Calculations on the Ca_Ga defect in β-gallium oxide (at the Ga site with 6 O neighbors (average distance 2.00 Å), spin moment 2 μB in the +1 charge state and 1 μB in the 0 charge state, with the 0 charge state in a metastable structure) with DD-r²SCAN (remark: the host also self-traps holes; such values missed their lab check) yield a vertical hole photoionization energy of the defect in charge state +1 of 2.66 eV.
Calculations on the Mn_Sn defect in rutile tin dioxide (space group P42/mnm, no. 136) (charge 0, spin 3/2, about D2h symmetry) with DD-PBE0 on HSE06 geometries yield a summed spin population Σρ(Mn) of 3.05 electrons, a summed spin population Σρ(O) of -0.08 electrons and a summed spin population Σρ(Sn) of 0.03 electrons.
With HSE06 on r²SCAN geometries, we obtain for a Zn atom (bonded to 5 O; 3.69 Å from the defect) at an O vacancy (charge 0; the missing O was bonded to 2 In and 2 Zn; nearest metals In at 1.5 Å, Zn at 2.0 Å, In at 2.5 Å, Zn at 2.5 Å and Zn at 3.3 Å) in amorphous In-Zn oxide (In:Zn = 1:5) (remark: such values missed their lab check; a learned potential made the glass; includes a lasting rearrangement of the glass) a ⁶⁷Zn quadrupole coupling C_Q (eQV_zz/h) of -23.1 MHz.
Calculations on subsurface S_i in NbSi2(10-12) (Si termination) (S areal density 1.0 nm⁻², energetically preferred site in the top 2.15 Å of the solid) with BEEF-vdW on rescaled rev-vdW-DF2 geometries (remark: the same calculation in rev-vdW-DF2 missed its lab check on pure metals; a host atom moved far off its site; metastable, as a structure with a displaced host atom lies over 1 eV lower) yield a sulfur absorption energy from H2S gas with release of H2 gas (positive = endothermic) of 3.21 eV and a relative energy vs. surface S of 5.23 eV.
Calculations on an O atom (bonded to 2 In and 2 Ga; 3.42 Å from the defect) at an O vacancy (charge +2; the missing O was bonded to 1 In, 1 Ga and 2 Zn; nearest metals Ga at 2.5 Å, In at 2.6 Å, Zn at 2.6 Å, Zn at 3.4 Å and Ga at 3.5 Å) in a-InGaZnO (In:Ga:Zn = 1:2:1) with LAK on r²SCAN geometries (remark: such values missed their lab check; a learned potential made the glass; the sign means little, as η is near 1) yield a ¹⁷O quadrupolar coupling constant C_Q of 2.11 MHz.
Calculations on the Tc_Ti defect in rutile titanium dioxide (space group P42/mnm, no. 136) (charge -2, spin 3/2, about Cs symmetry, nucleus: Ti with 6 O at 1.87 to 2.02 Å, 3.56 Å from the atom with the most spin) with DD-PBE0 on HSE06 geometries (remark: this charge is never the stable one) yield a N↑ − N↓ in the atom's Voronoi cell of 0.141 electrons.
Calculations on Cu(hfac)(vtms) adsorbed on Al-terminated θ-CuAl2(001) precovered with 13.7 H per nm² (1.83 nm² cell, hfac: hexafluoroacetylacetonate, vtms: vinyltrimethylsilane, SiC5H12) with r²SCAN+rVV10//rev-vdW-DF2 (remark: the same calculation in rev-vdW-DF2 missed its lab check on clean surfaces; the surface itself rearranges; the layer rearranges into a higher form than its reference, and a lower one may exist; it may split as it lands; may include a further rebuilding of the surface) yield an adsorption energy ΔE_ads (exothermic negative) of -2.70 eV.
Calculations on the gas-phase dissociative electron attachment e⁻ + TaCl5(NCMe) → TaCl4(NCMe)⁻ (rearranged) + Cl (NCMe: acetonitrile) with ωB97M-V//ωB97X-D3(BJ) (remark: not checked against measurements) yield an Eth (thermochemical, 0 K) of 0.81 eV.
Calculations on the aqueous reaction of H3PO4 with Si(NH2)3–NH2 (a molecular model of silicon nitride) to cleave the Si–N linkage (no extra explicit waters, [etchant] = 1 mol/L, by an associative mechanism) with DLPNO-CCSD(T)/CBS//B3LYP-D4 plus ωB97M-V/SMD solvation (remark: this method missed its lab check) yield a free energy of the pre-reaction complex with respect to the isolated reactants at 25 °C of -28.4 kJ mol⁻¹, an activation free energy ΔG‡ from the isolated reactants to TS1 at 25 °C (H transfer with formation of the Si-O bond) of -8.9 kJ mol⁻¹, a free energy of the adduct intermediate relative to the isolated reactants at 25 °C of -95.4 kJ mol⁻¹, a relative free energy of TS2 at 25 °C (Si-N cleavage, separated reactants taken as zero) of -59.3 kJ mol⁻¹ and a ΔG(separated reactants → product complex) at 25 °C of -106.4 kJ mol⁻¹.
Calculations on the Ga_i defect in c-boron nitride (in the lowest-energy configuration along its migration path) with r2SCAN (remark: a rival form or path lies close; not checked against measurements) yield a lowest eigenvalue of the elastic dipole tensor in charge state +1, with the Fermi level at the VBM (positive for lattice expansion) of 39.3 eV, a P2 (principal elastic dipole components ordered P1 ≤ P2 ≤ P3, positive = expansive), q = +1, EF = E_VBM of 42.8 eV and a maximum eigenvalue of the elastic dipole tensor Pij for q = +1 and EF = E_VBM (positive = expansive) of 71.6 eV.
Calculations on an O atom (bonded to 2 In and 2 Ga at 1.89 to 2.31 Å) in amorphous oxide of In and Ga in the atomic ratio 1:1 (sample 8, generated by quenching, no defect introduced) with r2SCAN (remark: such values missed their lab check; a learned potential made the glass; the sign means little, as η is near 1) yield a ¹⁷O quadrupolar coupling constant C_Q of 2.99 MHz and a quadrupole asymmetry parameter η of 0.95.
Calculations on an O atom (bonded to 3 In; 2.62 Å from the defect) at an O vacancy (charge 0; the missing O was bonded to 2 In and 2 Ga; nearest metals Ga at 1.7 Å, In at 2.3 Å, Ga at 2.4 Å, In at 2.5 Å and Ga at 3.5 Å) in amorphous oxide of In and Ga in the atomic ratio 3:1 with r2SCAN (remark: not checked against measurements; a learned potential made the glass; the structure isn't a minimum in HSE06; it may ionize in a larger cell; with the core hole its sign may differ) yield an initial-state O 1s core-level binding energy shift relative to the O average in the defect-free film of 0.05 eV and an O 1s binding energy shift in the initial-state approximation, relative to the same atom without the defect of 0.33 eV.
With r²SCAN on r²SCAN+rVV10 geometries, we obtain for the reaction Mg-O + NH3 → Mg-NH2 + H-O of one molecule with one Mg-O bond in glassy MgSiO3 (one representative site: d(Mg–O) = 2.09 Å, attacked Mg neighbors 5 O, leaving O neighbors 1 Si + 3 Mg, ∠Mg–O–X = 91°, 95°, 104° from this bond) (remark: barely checked against measurements; a learned potential made the glass; other bonds change too; probably about 0.2 eV too low, to judge by coupled cluster on molecules; the search is unsure in glasses with a metal; includes the molecule's move from another atom, where it may react more easily; a higher saddle may lie on the way) an activation energy relative to the molecule's lowest-energy state next to the bond of 0.57 eV.
With rev-vdW-DF2, we obtain for the band of the antisymmetric Mo-F stretch of F bonded to Mo (mixed with the Mo-O stretch of OH bonded to Hf and Mo; one mode per cell) at the reacting site after the step O-MoF5* + H2O → O-MoF4(OH)* + HF (earlier: MoF6 binds at O-H and loses F as HF) on (-111) facet of monoclinic HfO2 hydroxylated to 2.3 terminal and 2.3 bridging OH sites per nm² (1.3 nm² supercell) (remark: other bonds also changed, which the equation doesn't show; the product may have lower forms) an avg. bond length (stretching bonds) of 1.885 Å.
With RPBE + transition-state theory with a kT/h prefactor, we obtain for a Ge dangling bond (backed by two Si and one Ge) near the interface of SiO2 on relaxed Si0.75Ge0.25(001) (1.4 Å into the Si0.75Ge0.25 from interface 1, total charge 0, reaction: Ge• + H2O → Ge-OH + H) (remark: one path at one site in one model; the released atom ends up bonded, not free; more than one step, with one saddle converged; the products have a lower arrangement; not checked against measurements) a log10 of the backward rate constant in s⁻¹, including ZPE correction, at 125 °C of 6.4 and a log10 of the backward rate constant in s⁻¹, including ZPE correction, at 400 °C of 9.3.
Calculations on the reaction MoO2(acac)2* → MoO2(CH3C(O)CC(CH3)O)(acac)* + H* on Mo(110) precovered with 9.1 O per nm² (1.75 nm² cell, acac: acetylacetonate) with rev-vdW-DF2 (remark: this method missed its lab check on clean surfaces' barriers; the barrier may be too high, as the path starts above the reactants' lowest state) yield an intrinsic activation energy of the surface step, from the adsorbed reactant of 1.23 eV, an energy of the activated complex relative to the reactant in the gas phase of -3.88 eV and a ΔEa,app (covered − clean), with gas-phase reference states of 1.53 eV.